Calculated properties

Calculations on tetragonal Al2 Ti1 in I41/amd, tetragonal (-1.5% biaxial strain in the (001) plane) with DFT-PBEsol yield a density of states within about 0.4 eV of the Fermi level of 0.457 states/eV per atom, an energy relative to the unstrained cell of 5.843 meV/atom and a mean in-plane stress, positive in tension of -3.931 GPa.

Calculations on trigonal Al2 As3 In4 N3 in P3m1, trigonal (at 6 GPa) with DFT-PBEsol yield a density of states within about 0.4 eV of the Fermi level of 0.141 states/eV per atom.

Calculations on monoclinic Cr1 Pt5 in Pm, monoclinic (-1.2% uniaxial strain along [010]) with MS-PBEl yield a density of states within about 0.4 eV of the Fermi level of 1.148 states/eV per atom and a largest spin moment on one atom of 2.826 μB.

Calculations on CuNbMo14 in Cmmm with DFT-PBEsol yield a density of states within about 0.4 eV of the Fermi level of 0.682 states/eV per atom.

With DFT-r2SCAN, we obtain for rhombohedral Ga6 Ge1 Pd8 Sn1 in R3, rhombohedral (+0.5% biaxial strain in the (0001) plane) a density of states within about 0.4 eV of the Fermi level of 0.205 states/eV per atom, an energy relative to the unstrained cell of 0.485 meV/atom and a mean in-plane stress, positive in tension of 1.047 GPa.

Calculations on triclinic Ni1 Pd1 Pt2 Se8 in P-1, triclinic (on the lattice of Pt2NiPdS8) with DFT-HSE06 yield a density of states within about 0.4 eV of the Fermi level of 0.266 states/eV per atom.

With DFT-r2SCAN, we obtain for Ni5Cu7 in P3m1 (-2.4% biaxial strain in the (0001) plane) a density of states within about 0.4 eV of the Fermi level of 0.721 states/eV per atom, a spin polarisation near the Fermi level of -46.25 % and a largest spin moment on one atom of 0.612 μB.

With LDA+SOC, we obtain for Nb2WReTe8 in Pmm2 a density of states within about 0.4 eV of the Fermi level of 0.582 states/eV per atom.

With AM05, we obtain for hexagonal Ga1 In3 Mg12 Zn2 in P-6, hexagonal (+3% biaxial strain in the (10-10) plane, other dimensions held) a density of states within about 0.4 eV of the Fermi level of 0.412 states/eV per atom.

Calculations on D024 TiPt3 in P63/mmc, hexagonal (+1.5% biaxial strain in the (10-10) plane, other dimensions held) with mBEEF yield a density of states within about 0.4 eV of the Fermi level of 0.513 states/eV per atom.

With DFT-PBEsol, we obtain for CaAs in P-62m a density of states within about 0.4 eV of the Fermi level of 0.145 states/eV per atom.

Calculations on tetragonal Ca2 Lu1 P3 Pt7 in I-4m2, tetragonal with SG4 yield a density of states within about 0.4 eV of the Fermi level of 0.311 states/eV per atom.

With DFT-PBEsol, we obtain for monoclinic As5 Hf2 P1 Y4 in Cm, monoclinic (+2.4% uniaxial strain along [010], other dimensions held) a density of states within about 0.4 eV of the Fermi level of 0.290 states/eV per atom, an energy relative to the unstrained cell of 6.694 meV/atom and a uniaxial stress, positive in tension of 4.098 GPa.

With PBEsol+SOC, we obtain for rhombohedral S8 Sb3 V1 in R-3m, rhombohedral (on the lattice of VSb3Se8) a density of states within about 0.4 eV of the Fermi level of 0.380 states/eV per atom, a largest spin moment on one atom of 1.170 μB and a largest orbital moment on one atom, in size of 0.017 μB.

With DFT (LDA), we obtain for monoclinic Co2 Ge4 Ni2 Ti3 Zr1 in Pm, monoclinic (at 1.5 GPa) a density of states within about 0.4 eV of the Fermi level of 0.751 states/eV per atom.

Calculations on monoclinic Al5 Nb1 Ti6 in P2/m, monoclinic (at 12 GPa) with EV93 yield a density of states within about 0.4 eV of the Fermi level of 0.753 states/eV per atom.

With BEEF-vdW, we obtain for tetragonal Fe5 Ni4 Pt4 in I4/m, tetragonal (at 4 GPa) a density of states within about 0.4 eV of the Fermi level of 1.006 states/eV per atom, a spin polarisation near the Fermi level of -47.84 % and a largest spin moment on one atom of 2.788 μB.

With vdW-DF-cx, we obtain for monoclinic Fe1 In1 O4 in P21/c, monoclinic a density of states within about 0.4 eV of the Fermi level of 0.316 states/eV per atom, a spin polarisation near the Fermi level of -6.04 % and a largest spin moment on one atom of 2.196 μB.

With optB88-vdW, we obtain for orthorhombic S4 Se4 Ta1 W3 in Imm2, orthorhombic a density of states within about 0.4 eV of the Fermi level of 0.281 states/eV per atom.

Calculations on MgCu2O3 in Pmmn with DFT-PBEsol yield a density of states within about 0.4 eV of the Fermi level of 0.357 states/eV per atom.

With DFT-HSE06, we obtain for monoclinic As3 Mg2 Ni10 P1 in C2, monoclinic (+3% biaxial strain in the (010) plane, other dimensions held) a density of states within about 0.4 eV of the Fermi level of 0.407 states/eV per atom, an energy relative to the unstrained cell of 22.12 meV/atom and a mean in-plane stress, positive in tension of 8.473 GPa.

Calculations on monoclinic S1 Se5 Sn5 in Cm, monoclinic with SOGGA yield a density of states within about 0.4 eV of the Fermi level of 0.383 states/eV per atom.

With DFT-HSE06, we obtain for tetragonal Fe1 N1 Ti1 in P4/nmm, tetragonal (spins up-down-up-down) a density of states within about 0.4 eV of the Fermi level of 0.263 states/eV per atom and a largest spin moment on one atom of 2.066 μB.

With DFT-PBEsol, we obtain for rhombohedral Ir1 Ni3 Si5 Ti3 in R3m, rhombohedral (-1% biaxial strain in the (0001) plane) a density of states within about 0.4 eV of the Fermi level of 0.482 states/eV per atom, an energy relative to the unstrained cell of 2.627 meV/atom and a mean in-plane stress, positive in tension of -2.703 GPa.

With mBEEF, we obtain for triclinic Al5 As4 Ga3 P4 in P1, triclinic (-4.5% uniaxial strain along [100], other dimensions held) a density of states within about 0.4 eV of the Fermi level of 0.225 states/eV per atom.

With BEEF-vdW, we obtain for Nb5WC3N3 in P3m1 (-0.75% biaxial strain in the (10-10) plane) a density of states within about 0.4 eV of the Fermi level of 0.386 states/eV per atom.

With DFT-PBEsol, we obtain for orthorhombic In6 N1 Sb5 in Pmm2, orthorhombic a density of states within about 0.4 eV of the Fermi level of 0.170 states/eV per atom.

With vdW-DF-cx, we obtain for tetragonal Al1 As4 In5 P2 in P4mm, tetragonal a density of states within about 0.4 eV of the Fermi level of 0.459 states/eV per atom.

With HISS, we obtain for tetragonal Cl5 Cs1 F1 Tc1 Tl1 in P4mm, tetragonal (remark: doubtful: the cells may be in different spin or electronic states, so their differences needn't come from the stated change) a density of states within about 0.4 eV of the Fermi level of 0.300 states/eV per atom.

Calculations on orthorhombic Hg1 Mg1 Se4 Sn2 in Imma, orthorhombic (Imma order with 62% unlike pairs) with DFT-HSE06 yield a density of states within about 0.4 eV of the Fermi level of 0.173 states/eV per atom.

Calculations on monoclinic Au5 Cu5 Sn2 in P2, monoclinic (at 10 GPa) with DFT-HSE06 yield a density of states within about 0.4 eV of the Fermi level of 0.222 states/eV per atom.

Calculations on orthorhombic C2 Hf7 N2 Ti1 in Pmm2, orthorhombic with DFT (LDA) yield a density of states within about 0.4 eV of the Fermi level of 0.527 states/eV per atom.